* zinc-blende InP [F-43m], Cd$_\text{In}$–v$_\text{P}$ pair, in its lowest form at each charge: DFT-HSE06 transition level above valence band (+2/0) 0.50 eV, pressure coefficient of the transition level's height above the valence band (+2/0) -105 meV/GPa, pressure coefficient of the transition level's depth below the conduction band (+2/0) 194 meV/GPa
* vacant O site near the junction of SiO$_{2}$ with the (001) surface of Si, 5.9 Å into the amorphous SiO2 from interface 1, total charge 0, reaction: Si-Si + HCl → Si-Cl + H-Si: RPBE (remark: one path at one site in one model; may include a change elsewhere in the stack; not checked against measurements) forward barrier 2.05 eV, reverse barrier 1.39 eV, reaction energy (final less initial state) 0.65 eV
* baddeleyite-type HfO$_{2}$, Nb$_\text{Hf}$–Si$_\text{Hf}$ pair, net spin 1 μB at charge -2 and 2 μB at charge -3: HISS (remark: may be a broken-symmetry spin state; the pair isn't bound at some charges; the host also self-traps holes; such values missed their lab check) vertical emission energy if radiative (hole capture at charge -3) 4.76 eV
* Zn at the Σ3 (112)[1-10] symmetric tilt grain boundary (coherent twin) in bcc W, 1.36 solute atoms per nm²: DFT-PBEsol (remark: the same calculation in r2SCAN missed its lab check) segregation energy from its most stable site in bulk W (negative if bound) (most stable site) -0.26 eV
* alpha-quartz SiO2 [P3221], Zr on Si's site next to interstitial K, in its lowest form at each charge: DFT-HSE06 (remark: depends on the cell's size; not checked against measurements) relaxation volume (charge +1, Fermi level at the valence band top) 51.4 Å³, relaxation volume (charge +1, Fermi level at the conduction band bottom) 68.2 Å³, slope of the formation energy with tensile biaxial strain in the (001) plane (charge +1, Fermi level at the valence band top) -202 meV/%, slope of the formation energy with tensile strain under uniaxial stress along [100] (charge +1, Fermi level at the valence band top, minimum over orientations) -138 meV/%, slope of the formation energy with tensile strain under uniaxial stress along [100] (charge +1, Fermi level at the valence band top, maximum over orientations) -32 meV/%
* single Os atom adsorbed on Au(111): transition-state theory on r²SCAN+rVV10 (remark: this method missed its lab check on barriers) rate per path of hopping in the easiest direction (25 °C) 1.3e+10 s⁻¹, rate per path of hopping in the easiest direction (100 °C) 3.6e+10 s⁻¹
* amorphous multicomponent oxide with In, Ga and Zn cations in a mole ratio of 5:1:6, Ga atom (bonded to 4 O; 3.13 Å from the defect) at interstitial H (charge -1; as H on metal; nearest metals In at 1.9 Å, In at 2.1 Å, Zn at 2.7 Å, Zn at 2.9 Å and In at 3.1 Å): LAK on r²SCAN geometries (remark: such values missed their lab check; a learned potential made the glass; usually not the lowest form at this charge; the sign means little, as η is near 1) quadrupole coupling C_Q of ⁷¹Ga 11.0 MHz
* extra nickel atom in porous organosilicate glass (SiCOH) with a 2:3 methyl-to-Si ratio, charge -1, Fermi level at mid-gap, mean over cells' lowest sites: HSE06 on r²SCAN geometries (remark: not checked against measurements; the glass is a bond-switching model) solution energy (against a free Ni atom) 1.20 eV